First-principles data

## silver mercury indium sulfide (AgHg2InS4) (I-42m, No. 121)
r2SCAN results
length of lattice vector a: 5.913 Å
unit-cell parameter c: 11.59 Å

## AgSnSb (F-43m), neutral Sb vacancy, 24-atom cell, from the pure elements
PET-OMAD-S (machine-learned potential) results
defect formation energy: 0.75 eV

## Au3In4 intermetallic (C2/m, No. 12), neutral Va_In defect (10-fold site), 28-atom cell, Au-rich
HSE06 results
remark: doubtful: it includes the strain energy of another functional's geometry
defect formation energy: 0.56 eV

## Ti3MoCo2 intermetallic, (101)-oriented film, about 9 Å thick ({310} on the underlying cubic axes), with Ir for the outermost Co
LDA results
remark: doubtful
work function φ: 3.84 eV